Calculated properties

[HSE06] Ta₂ZrMoP₄ (No. 25), same cell size and shape as Ta₂NbMoP₄: average DOS within approximately ±0.2 eV of the Fermi level = 0.162 states/eV per atom
[PBEsol] HfRuNiAl (No. 216): bulk modulus = 192 GPa